| compound | space group | theory | result |
|---|---|---|---|
| InBi | P6_3/m | r2SCAN+rVV10 | centroid of the occupied Bi 6p PDOS (EF = 0) -2.60 eV |
| TlAg2RuBr8 | P2/m | r2SCAN+rVV10 | centroid of the occupied Ru 4d PDOS (EF = 0) -2.31 eV; bromine 4p occupation number per atom 5.3; centroid of the occupied Br 4p PDOS (EF = 0) -3.14 eV |
| La4SbP3 | Pmmm | r2SCAN+rVV10 | centroid of the occupied Sb 5p PDOS (EF = 0) -1.50 eV; phosphorus 3p occupation number per atom 4.0; centroid of the occupied P 3p PDOS (EF = 0) -1.60 eV |
| Sc4C2BiSb | P-6m2 | r2SCAN | centroid of the occupied Bi 6p PDOS (EF = 0) -3.21 eV; antimony 5s occupation number per atom 1.7; centroid of the occupied Sb 5s PDOS (EF = 0) -9.70 eV; antimony 5p occupation number per atom 3.6; centroid of the occupied Sb 5p PDOS (EF = 0) -3.15 eV |
| RbLiPaTe4 | P2_1/m | r2SCAN+rVV10 | centroid of the occupied Te 5s PDOS (EF = 0) -10.98 eV; tellurium 5p occupation number per atom 4.4; centroid of the occupied Te 5p PDOS (EF = 0) -2.55 eV |
| BaIn6Bi4 | P-6m2 | r2SCAN+rVV10 | centroid of the occupied Bi 6s PDOS (EF = 0) -10.67 eV; bismuth 6p occupation number per atom 3.4; centroid of the occupied Bi 6p PDOS (EF = 0) -2.64 eV |
| Tl4VSe4 | I-42m | r2SCAN+rVV10 | centroid of the occupied Se 4p PDOS (EF = 0) -3.06 eV |
| Y6GeTe3S2 | C2/m | r2SCAN+rVV10 | centroid of the occupied Te 5s PDOS (EF = 0) -12.48 eV; tellurium 5p occupation number per atom 4.6; centroid of the occupied Te 5p PDOS (EF = 0) -4.09 eV; sulfur 3p occupation number per atom 4.6; centroid of the occupied S 3p PDOS (EF = 0) -5.44 eV |
| Y8CP3Se3 | R-3m | r2SCAN | centroid of the occupied Se 4p PDOS (EF = 0) -4.65 eV |
| HfTiAs2 | R3m | r2SCAN | centroid of the occupied As 4p PDOS (EF = 0) -4.00 eV |
| Pu3BiH3 | Pm-3n | r2SCAN | centroid of the occupied Bi 6p PDOS (EF = 0) -2.50 eV; hydrogen 1s occupation number per atom 0.9; centroid of the occupied H 1s PDOS (EF = 0) -5.28 eV |
| AgSb2S4 | C2/c | r2SCAN | centroid of the occupied S 3p PDOS (EF = 0) -3.15 eV |
| BaGeP | Pmma | r2SCAN+rVV10 | centroid of the occupied P 3p PDOS (EF = 0) -2.01 eV |
| Cu2NiPSe4 | P1 | r2SCAN | centroid of the occupied Se 4p PDOS (EF = 0) -4.49 eV |
| TaNb2Te4S2 | P3m1 | r2SCAN+rVV10 | centroid of the occupied Te 5p PDOS (EF = 0) -2.67 eV; sulfur 3p occupation number per atom 4.5; centroid of the occupied S 3p PDOS (EF = 0) -3.47 eV |
| Ce2Mo2C3 | C2/m | r2SCAN | centroid of the occupied C 2p PDOS (EF = 0) -3.33 eV |
| Co2PdNb4Se12 | C2/m | r2SCAN+rVV10 | centroid of the occupied Se 4p PDOS (EF = 0) -3.20 eV |
| Y8SbTe4Se3 | R-3m | r2SCAN+rVV10 | centroid of the occupied Te 5s PDOS (EF = 0) -12.67 eV; tellurium 5p occupation number per atom 4.6; centroid of the occupied Te 5p PDOS (EF = 0) -4.29 eV; selenium 4p occupation number per atom 4.5; centroid of the occupied Se 4p PDOS (EF = 0) -5.36 eV |
| La4PSe3 | Cmmm | r2SCAN+rVV10 | centroid of the occupied Se 4p PDOS (EF = 0) -4.32 eV |
| La5PSe4 | I4/mmm | r2SCAN+rVV10 | centroid of the occupied Se 4p PDOS (EF = 0) -4.41 eV |
| La6SbTe3S2 | C2/m | r2SCAN+rVV10 | centroid of the occupied Sb 5p PDOS (EF = 0) -2.56 eV; tellurium 5s occupation number per atom 1.6; centroid of the occupied Te 5s PDOS (EF = 0) -12.00 eV; tellurium 5p occupation number per atom 4.4; centroid of the occupied Te 5p PDOS (EF = 0) -3.71 eV; sulfur 3p occupation number per atom 4.5 |
| La2SbTe | Pmmn | r2SCAN+rVV10 | centroid of the occupied Sb 5p PDOS (EF = 0) -2.44 eV; tellurium 5s occupation number per atom 1.6; centroid of the occupied Te 5s PDOS (EF = 0) -12.14 eV; tellurium 5p occupation number per atom 4.4; centroid of the occupied Te 5p PDOS (EF = 0) -3.90 eV |
| Ba2Sn2Sb2As | C2/m | r2SCAN+rVV10 | centroid of the occupied Sb 5s PDOS (EF = 0) -8.59 eV; antimony 5p occupation number per atom 4.0; centroid of the occupied Sb 5p PDOS (EF = 0) -1.70 eV; arsenic 4s occupation number per atom 1.7; centroid of the occupied As 4s PDOS (EF = 0) -10.11 eV; arsenic 4p occupation number per atom 4.3 |
| Hf3GeC2 | P6_3/mmc | r2SCAN | centroid of the occupied C 2p PDOS (EF = 0) -3.64 eV |
| La6Bi2PTe3 | C2/m | r2SCAN+rVV10 | centroid of the occupied Bi 6p PDOS (EF = 0) -2.24 eV; phosphorus 3p occupation number per atom 3.8; centroid of the occupied P 3p PDOS (EF = 0) -2.71 eV; tellurium 5s occupation number per atom 1.6; centroid of the occupied Te 5s PDOS (EF = 0) -11.96 eV; tellurium 5p occupation number per atom 4.4 |
| Bi3Te2Se2 | C2/m | r2SCAN+rVV10 | centroid of the occupied Te 5p PDOS (EF = 0) -3.20 eV; selenium 4p occupation number per atom 4.5; centroid of the occupied Se 4p PDOS (EF = 0) -3.58 eV |
| La8P4Se3 | C2/m | r2SCAN+rVV10 | centroid of the occupied Se 4p PDOS (EF = 0) -4.15 eV |
| Nb2NiSe2S4 | C2/m | r2SCAN+rVV10 | centroid of the occupied S 3p PDOS (EF = 0) -3.52 eV |
| Hf2Ta2AlC3 | P6_3/mmc | r2SCAN | centroid of the occupied C 2p PDOS (EF = 0) -3.87 eV |
| Sr2Pd3GeSb4 | P-4m2 | r2SCAN | centroid of the occupied Sb 5s PDOS (EF = 0) -9.70 eV; antimony 5p occupation number per atom 3.7; centroid of the occupied Sb 5p PDOS (EF = 0) -3.39 eV |
| Ba2InSb2 | Cmc2_1 | r2SCAN+rVV10 | centroid of the occupied Sb 5s PDOS (EF = 0) -9.24 eV; antimony 5p occupation number per atom 4.3; centroid of the occupied Sb 5p PDOS (EF = 0) -2.27 eV |
| AgGaSe2 | Pmn2_1 | r2SCAN+rVV10 | centroid of the occupied Se 4p PDOS (EF = 0) -3.83 eV |